First-principles data

BiGaO₃ in Pmc2₁, No. 26 by DFT-LDA → electron effective mass 0.44 m_e
Li2TlAsBr6 in R-3 by GGA-PBEsol → electron effective mass 0.58 m_e
ordered Cd₀.₈Zn₀.₂S₀.₆Se₀.₄ in Imm2, No. 44 by GGA-PBEsol → electron effective mass 0.09 m_e
Sc₂SnGeO₇ in Cm, No. 8 by MGGAC → electron effective mass 0.51 m_e
ordered In₀.₂₅Al₀.₇₅P₀.₅Sb₀.₅ in P4̄m2, No. 115 by AM05 → electron effective mass 0.20 m_e
KAsO₃ in R3̄, No. 148 by HSE06 hybrid DFT → electron effective mass 0.46 m_e
Cs₂Li₄BrCl₅ in I4̄2m, No. 121 by DFT-LDA → electron effective mass 0.64 m_e
In₄Ga₂P₃As₃ in P3m1, No. 156 by rSCAN → electron effective mass 0.05 m_e
Au₂HgGeS₂Se₂ in C2, No. 5 by r2SCAN meta-GGA → electron effective mass 0.41 m_e
BaZnOTe in P3m1, No. 156 by r2SCAN meta-GGA → electron effective mass 0.18 m_e
AgBa₂Br₅ in C2/c, No. 15 by DFT-LDA → electron effective mass 0.34 m_e
TaAlF₆ in Fm3̄m, No. 225 by GGA-PBEsol (remark: doubtful) → electron effective mass 3.53 m_e
InGa₂BP₃Sb in Amm2, No. 38 by r2SCAN+SOC → electron effective mass 0.29 m_e
BeCdSe₂ in Cm, No. 8 by TASK → electron effective mass 0.22 m_e
Rb₄AuBr₃ in Cmmm, No. 65 by vdW-DF-cx → electron effective mass 0.58 m_e
TlMgAlI₂Br₄ in C2, No. 5 by GGA-PBEsol → electron effective mass 0.69 m_e